* amorphous TiO2 with 4.1 OH per nm², carrying the product of O-H* + Ru(chd)(CO)3 → O-Ru(CO)3(chd·H)*, reaction Ru(CO)3(chd·H)* + H2 → RuH(CO)3(chd·H)* + H* (with that H on an atom that held the fragment), 1.46 nm² cell: HSE06-D3(BJ)//r2SCAN+rVV10 (remark: not checked against measurements; one patch of a glass that a learned potential made; the saddle may be that of another motion) surface reaction barrier starting from the adsorbed state 1.30 eV, ΔE‡ relative to the separated reactants 1.15 eV
* amorphous HfO2 with 6.7 OH per nm², carrying the product of O-H* + WF6 → O-WF5* + HF, reaction WF5* + H2 → WHF4* + HF, 1.19 nm² cell: optB88-vdW//r2SCAN+rVV10 (remark: not checked against measurements; one patch of a glass that a learned potential made; the precursor's own reaction is doubtful) surface reaction barrier starting from the adsorbed state 1.72 eV, ΔE‡ relative to the separated reactants 1.58 eV, reaction energy before product desorption, relative to the separated reactants 0.55 eV, reaction energy from the separated reactants to the separated products 0.93 eV, desorption energy of the gaseous by-product 0.39 eV
* bare (100) face of TiN, reaction C2H5S2* → C2H4S + S* + H* at a full inhibitor layer of 1,2-ethanedithiol (bound by ethanedithiol → C2H5S2* + ½ H2; 3.4 per nm²), 1.78 nm² cell: r2SCAN+rVV10 (remark: this method missed its lab check on layers' densities and losses) activation barrier 2.34 eV, ΔE_rxn to the adsorbed products 1.61 eV, energy change of reaction, with the gaseous product released from the surface 2.65 eV, desorption energy of the gaseous by-product 1.04 eV
* Si0.5Ge0.5(100)-(2×1), with one H on each dimer atom, reaction Si-H* + MoO2Cl2 → Si-(MoO2Cl2·H)*, 1.22 nm² cell: rev-vdW-DF2//r2SCAN+rVV10 (remark: r2SCAN+rVV10 missed its lab check on barriers; one random arrangement of the alloy) surface reaction barrier starting from the adsorbed state 0.58 eV, ΔE‡ relative to the separated reactants 0.20 eV
* clean TiSi2(001) with the C54 structure, reaction C4H7O* + H2O → butanal + OH* at a full inhibitor layer of butanal (bound by butanal → C4H7O* + H*; 3.8 per nm²), 1.57 nm² cell: RPBE//r2SCAN+rVV10 (remark: r2SCAN+rVV10 missed its lab check on layers' densities and losses; the saddle covers only part of the step; the slab has a lower form) surface reaction barrier starting from the adsorbed state 0.26 eV, ΔE‡ relative to the separated reactants 0.18 eV
* clean molybdenum (110) surface, reaction MoO2Cl2 → MoO2Cl2* (between the inhibitors) at a full inhibitor layer of CF3C2H4SH (bound by CF3C2H4SH → C3H4SF3* + ½ H2; 5.9 per nm²), 1.54 nm² cell: rev-vdW-DF2//r2SCAN+rVV10 (remark: not checked against measurements; its electronic state is in doubt; the inhibitors move aside, over an unknown barrier; the top may be a constrained point on the way into the layer) surface reaction barrier starting from the adsorbed state 3.42 eV
* amorphous Ta2O5 with 4.7 OH per nm², carrying the product of O-H* + RuCpEt(CO)2 → O-Ru(C5H5)(CO)2* + C2H6, reaction Ru(C5H5)(CO)2* + H2 → RuH(C5H5)(CO)2* + H* (with that H on an atom that held the fragment, and then RuC7H6O2 leaves to the gas), 1.27 nm² cell: rev-vdW-DF2//r2SCAN+rVV10 (remark: not checked against measurements; one patch of a glass that a learned potential made; the slab has a lower form) surface reaction barrier starting from the adsorbed state 1.27 eV, ΔE‡ relative to the separated reactants 1.20 eV, reaction energy before product desorption, relative to the separated reactants -0.47 eV, reaction energy from the separated reactants to the separated products 0.43 eV, desorption energy of the gaseous by-product 0.89 eV
* bare (110) face of NiAl, reaction Ru(tmm)(CO)3 → C7H5O3Ru* + H* (by C-H scission; Ru(tmm)(CO)3 = tricarbonyl(trimethylenemethane)ruthenium), 0.92 nm² cell: RPBE//r2SCAN+rVV10 (remark: r2SCAN+rVV10 missed its lab check on barriers; a higher saddle may lie on the way; the adsorbed molecule has a nearly broken bond) surface reaction barrier starting from the adsorbed state 0.86 eV
* bare Co(0001), reaction CoCp2 → C10H9Co* + H* (by C-H scission; CoCp2 = bis(cyclopentadienyl)cobalt) at a full inhibitor layer of butanethiol (bound by BuSH → C4H9S* + ½ H2; 6.1 per nm²), less one molecule per cell,, 1.47 nm² cell: optB88-vdW//r2SCAN+rVV10 (remark: not checked against measurements; a higher saddle may lie on the way; an unconfirmed saddle; its electronic state is in doubt) surface reaction barrier starting from the adsorbed state 1.50 eV
* clean ruthenium (0001) surface, reaction TiBr4 → TiBr4* (between the inhibitors) at a full inhibitor layer of (dimethylamino)trimethylsilane (bound by SiMe3(NMe2) → SiC5H14N* + ½ H2; 1.9 per nm²), 1.57 nm² cell: rev-vdW-DF2//r2SCAN+rVV10 (remark: not checked against measurements; the adsorbed precursor is ionized, so this holds only at about one per cell; the inhibitors move aside, over an unknown barrier; the top may be a constrained point on the way into the layer) surface reaction barrier starting from the adsorbed state 0.10 eV
* bare RuO2(110), reaction Hf(NMe2)4 → C8H23HfN4* + H* (by C-H scission; Hf(NMe2)4 = tetrakis(dimethylamido)hafnium), 1.18 nm² cell: rev-vdW-DF2//r2SCAN+rVV10 (remark: r2SCAN+rVV10 missed its lab check on barriers; its electronic state is in doubt; r2SCAN+rVV10's magnetism here may be an artefact) surface reaction barrier starting from the adsorbed state 0.03 eV, ΔE‡ relative to the separated reactants -4.03 eV
* α-cristobalite SiO2(101) with a surface Si-H density of 4.9 nm⁻², reaction Si-H* + RuCp2 → Si-Ru(C5H5)* + CpH (RuCp2 = bis(cyclopentadienyl)ruthenium), 1.63 nm² cell: HSE06-D3(BJ)//r2SCAN+rVV10 (remark: r2SCAN+rVV10 missed its lab check on barriers) surface reaction barrier starting from the adsorbed state 2.50 eV, ΔE‡ relative to the separated reactants 1.92 eV
* (0001) surface of β-Si3N4 bearing 6.0 Si-H bonds and 6.0 NH groups per square nanometer, reaction Si-H* + Ru(tmm)(CO)3 → Si-Ru(CO)3(tmm·H)* (Ru(tmm)(CO)3 = tricarbonyl(trimethylenemethane)ruthenium), 1.50 nm² cell: rev-vdW-DF2//r2SCAN+rVV10 (remark: r2SCAN+rVV10 missed its lab check on barriers; from a constrained structure, not a true saddle) surface reaction barrier starting from the adsorbed state 1.84 eV, ΔE‡ relative to the separated reactants 1.38 eV
* Cu(100), with half a layer of Cl in fourfold hollows (c(2×2)), reaction RuO4 → RuO3* + O*, 1.01 nm² cell: RPBE//r2SCAN+rVV10 (remark: r2SCAN+rVV10 missed its lab check on barriers; a higher saddle may lie on the way; other bonds change too; the saddle may be that of another motion) surface reaction barrier starting from the adsorbed state 1.93 eV, ΔE‡ relative to the separated reactants 2.13 eV
* bare tetragonal W2N(001), of the β-Mo2N type, reaction Hf(NMe2)4 → Hf(NMe2)3* + NMe2* (Hf(NMe2)4 = tetrakis(dimethylamido)hafnium), 1.46 nm² cell: rev-vdW-DF2//r2SCAN+rVV10 (remark: r2SCAN+rVV10 missed its lab check on barriers; its electronic state is in doubt; the saddle may be that of another motion; the slab has a lower form) surface reaction barrier starting from the adsorbed state 0.54 eV, ΔE‡ relative to the separated reactants -3.55 eV
* wz-CoO(0001) with 5.7 bridging OH nm⁻², as a model of the native oxide on cobalt, reaction Ru(acac)2(CO)2 → RuC12H14O6* (in which the surface's O-H bond parts; Ru(acac)2(CO)2 = bis(acetylacetonato)dicarbonylruthenium), 1.40 nm² cell: optB88-vdW//r2SCAN+rVV10 (remark: r2SCAN+rVV10 missed its lab check on barriers; a lower, reacted state exists; this method nearly closes the oxide's gap) surface reaction barrier starting from the adsorbed state 0.85 eV